Simulation summary

## tetragonal (P42/nmc) Hf0.5Zr0.5O2 with Y on 6.25% of the cation sites and Cl on 3.12% of the anion sites, stress-free, one quasi-random Hf15Zr15Y2O62Cl2 cell
r2SCAN results
remark: not checked against measurements; the tetragonal cell is distorted, and is tetragonal only on average
orientationally averaged ε∞: 4.83

## tetragonal HfO2 (P42/nmc) with cation sites 3.12% occupied by Sr and O sites 1.56% vacant for compensation and 3.12% vacant uncompensated, no applied stress, one SQS realization with cell contents Hf31SrO61
r2SCAN+rVV10 results
remark: not checked against measurements; the tetragonal cell is distorted, and is tetragonal only on average
orientationally averaged ε∞: 5.04

## polar orthorhombic HfO2 (space group Pca2_1) with 6.25% of the cations replaced by La and 3.12% of the anions replaced by H, no applied stress, one SQS realization with cell contents Hf30La2O62H2
PBEsol results
remark: not checked against measurements
orientationally averaged ε∞: 5.15

## tetragonal P42/nmc ZrO2 with Nd substituting 6.25% of the cation sites and charge-compensating vacancies on 1.56% of the O sites, epitaxially strained to the (001) plane of the polar phase at 0% biaxial strain, in its own lowest-energy orientation, single Zr30Nd2O63 SQS
LDA results
remark: not checked against measurements
orientationally averaged ε∞: 5.47